1. B2 MnNi [Pm-3m], (111)-oriented surface: DFT-r2SCAN work function 4.01 eV
2. In0.125Al0.25Ga0.625Sb/AlAs0.125Sb0.875 on GaSb(001): HSE06+SOC electron barrier from the first layer into the second 0.243 eV, hole barrier from the first layer into the second 0.444 eV, calculated first layer's gap 0.821 eV, calculated second layer's gap 1.51 eV
3. dinickel silicide (101)/SrMg2As2(0001) contact: r2SCAN+rVV10 with HSE06 band edges (remark: this method failed a lab check: a barrier's change between two metals on one substrate) electron barrier 0.810 eV, hole barrier 1.05 eV
4. LuNiSb(100)/lead selenide (100) interface, fit 2: r2SCAN+rVV10 with HSE06 band edges valence offset (film less substrate) 0.778 eV, conduction offset (film less substrate) 0.811 eV
5. I4/mcm Ta2Ni(211) on Fm-3m CaF2(111): r2SCAN+rVV10 shortest distance across 2.10 Å, interface dipole 1.53 eV
6. Al0.5625Ga0.4375N/Al0.75Ga0.25N on Al0.5625Ga0.4375N(0001): HSE06+SOC (remark: this method failed a lab check: barrier for holes) hole barrier from the first layer into the second 0.0818 eV
7. strontium carbonate (001)/cuprous oxide (111) interface: r2SCAN+rVV10 with HSE06 band edges valence offset (film less substrate) -3.06 eV, conduction offset (film less substrate) 1.39 eV
8. bismuth(0001) on a tetragonal yttrium disilicide (101) substrate, fit 4: r2SCAN+rVV10 work of separation 0.785 J/m², shortest distance across 2.83 Å, contact potential 0.409 eV
9. Fm-3m AgBr(110) on P42/mnm SnO2(100): r2SCAN+rVV10 with HSE06 band edges valence offset (film less substrate) 2.43 eV, conduction offset (film less substrate) 1.52 eV
10. R-3m Sb(0001) on Pnma Ca3SiO(110): r2SCAN+rVV10 with HSE06 band edges (remark: this method failed a lab check: a barrier's change between two metals on one substrate) electron barrier 0.849 eV, hole barrier -0.296 eV
11. Ga2Si2O7 [P2_1/c]: DFT-r2SCAN density 4.24 g/cm³, energy above competing phases 32 meV/atom, cohesive energy 5.74 eV/atom
12. interface between cobalt and zirconia: r2SCAN with HSE06 band edges (remark: a learned potential made the glass; doubtful) hole barrier 3.54 eV